Computed values

Q: What does PBEsol give for the (110) surface of TiNbRu2 (P4/mmm) (8.6 Å film)?
A: The WF is 4.55 eV.

Q: What does r²SCAN give for Ru(Mo) (6-fold site) in HfMoCN (P3, trigonal) (1/9 substitution) (remark: doubtful: it includes the strain energy of another functional's geometry)?
A: The substitution energy is 1.97 eV.

Q: What does r²SCAN give for TlAg3Se2 (C2/m)?
A: The mean nearest-neighbour (NN) distance of thallium for a coordination number of 18 is 3.829 Å.

Q: What does PBE give for a (100) film of Ga2Al2P3Cl3 (about 10 Å thick (on the ordered crystal's own axes), with Sb for the outermost P)?
A: The electron affinity (EA) is 3.70 eV.

Q: What does PBE give for V(W)× in WSe₂ (P6₃/mmc, hexagonal) (24-atom supercell at -3% equibiaxial strain parallel to (0001), Se-rich growth conditions) (remark: doubtful: it includes the strain energy of another functional's geometry)?
A: The formation energy E_f is 2.88 eV.

Q: What does LDA give for the cubic CuSe₂ (001) surface (slab thickness = 6.0 Å)?
A: The WF is 5.34 eV.

Q: What does HSE06@PBE give for a sheet of Bi₂SSeTe (R3m, rhombohedral) (layer count 1)?
A: The theoretical energy band gap is 1.56 eV.

Task: estimate the PBE+D3(BJ) result for NaGeI3 (P21/m).
Answer: average interlayer spacing 5.607 Å

Task: estimate the PBEsol result for the ordered In₀.₂₅Ga₀.₅Sc₀.₂₅N (112̄0) surface (P3m1, trigonal) (slab thickness = 8.4 Å).
Answer: surface energy σ 1.40 J m-2

Task: estimate the MACE-MPA-0 (machine-learned potential) result for VNbO₄ (Imm2, orthorhombic).
Answer: incompressibility 117 GPa

Task: estimate the r²SCAN+D3(BJ) result for F(O) in tetragonal SnO (1/16 substitution).
Answer: electronic DOS in a window of about ±0.4 eV centered on the Fermi energy 0.066 states/eV per atom

Q: What does PBEsol give for Mn(Ti) in ordered Hf₀.₇₅Ti₀.₂₅C (Cmmm, orthorhombic) (1/4 substitution) (remark: doubtful)?
A: The substitution energy is 3.12 eV.

Task: estimate the PBE result for the SrAu₂As₂ (100) surface (P4/nmm, tetragonal) (slab thickness = 6.8 Å) (remark: doubtful: it includes the strain energy of another functional's geometry).
Answer: surface energy σ 0.55 J m-2

Q: What does PBE+D3(BJ) give for a sheet of Sr₂CuO₂I₂ (I4/mmm, tetragonal) (N = 2 layers) (remark: doubtful)?
A: The electronic DOS in a window of about ±0.2 eV centered on the Fermi energy is 0.147 states/eV per atom.

Task: estimate the SevenNet-l3i5 (machine-learned potential) result for the RhNiAl₂ (110) surface (P4/mmm, tetragonal) (slab thickness = 8.3 Å).
Answer: surface energy σ 1.53 J m-2

Q: What does PBE give for the (10-10) surface of TiNbC2 (R-3m) (4.5 Å film)?
A: The theoretical energy band gap is 0.00 eV.

Q: What does PBEsol give for Ga(Si) (next to 2 Co and 2 Ni) in Co₃NiSi₈ (P1̄, triclinic) (1/24 substitution)?
A: The a is 3.773 Å, the b-axis length is 6.522 Å, the unit cell dimension c is 6.538 Å, the mean dopant–neighbour distance over the 4 closest atoms is 2.376 Å and the relative change in mean atomic volume is 0.678 %.

Task: estimate the r²SCAN result for V(W)× (next to 2 Mo and 6 W) in ordered W₀.₅Mo₀.₅ (C2/m, monoclinic) (supercell size: 24 atoms).
Answer: mean radial shift ⟨Δr⟩ of the defect's first neighbours (negative if inward) -0.016 Å and maximum atomic displacement in the host lattice 0.036 Å

Q: What does PBE+D3(BJ) give for a sheet of 1T-HfS₂ (N = 4 layers)?
A: The electron affinity (EA) is 5.23 eV.

Q: What does PBEsol give for C(N) in rock-salt InN (Fm3̄m, cubic) (1/16 substitution)?
A: The electronic DOS in a window of about ±0.4 eV centered on the Fermi energy is 0.163 states/eV per atom.

Task: estimate the PET-OMat-S (machine-learned potential) result for V(Li)× (site 1 of 2) in Li₃Zn₂SbO₆ (C2/m, monoclinic) (36-atom cell, chemical potentials of the pure elements).
Answer: formation energy E_f 3.66 eV

Q: What does SevenNet-0 (machine-learned potential) give for ordered Ba₀.₅Sr₀.₅Hf₀.₅Ti₀.₅O₃ (Pmmm, orthorhombic) (remark: doubtful: the cell and its end members may not have kept one structure)?
A: The ΔH_mix relative to BaSrTi₂O₆ (P4/mmm) and BaSrHf₂O₆ (P4/mmm) is 10.43 meV/atom.

Task: estimate the r²SCAN+rVV10 result for the orthorhombic KCNS (010) surface (slab thickness = 16.4 Å).
Answer: electron affinity (EA) 1.63 eV

Q: What does SevenNet-l3i5+D3(BJ) (machine-learned potential) give for ordered CdBr₀.₅Cl₁.₅ (Fmm2, orthorhombic)?
A: The volume per atom is 29.8 Å^3/atom.